Within r2SCAN+rVV10, the reaction O-SiH2(NHtBu)* + H → O-SiH(NHtBu)* + H2 (hydrogen abstraction by a radical; following O-H* + SiH2(NHtBu)2 → O-SiH2(NHtBu)* + tBuNH2; the grafted Si is bonded to one O of the surface) on α-cristobalite SiO2(101) with 4.9 single silanols per nm² (1.63 nm² cell) is found to have a zero-point correction to the reaction energy (from the separated reactants to the separated products) of 0.01 eV. the [Pd(NH3)(H2O)3]²⁺ complex in water (square planar, spin multiplicity 1) was studied in ωB97M-V/SMD//B3LYP-D4 with no outer waters, where its intrinsic atomic orbital charge on Pd equals 1.03 e, its intrinsic atomic orbital charge on the ammonia ligand equals 0.36 e, its mean intrinsic atomic orbital charge per water ligand equals 0.20 e and its intrinsic atomic orbital charge on the most positive H equals 0.454 e. the Al3Ti(110) slab containing one Al_Ti antisite defect 4.0 Å from its Al-terminated surface was studied in RPBE on rescaled rev-vdW-DF2 geometries (remark: the same calculation in rev-vdW-DF2 missed its lab check on pure metals), where its substitution energy (Al taken from solid Al, Ti returned to solid Ti) equals 1.63 eV. AlMe2Cl adsorbed on Ge(100)-(2×1), with one Cl on each dimer atom (coverage 0.78 per nm², intact) was studied in r2SCAN+rVV10 (remark: not checked against measurements; at best metastable, as a reacted form is lower in r2SCAN+rVV10), where its adsorption energy (against half a free [AlMe2Cl]2 molecule) equals 0.15 eV.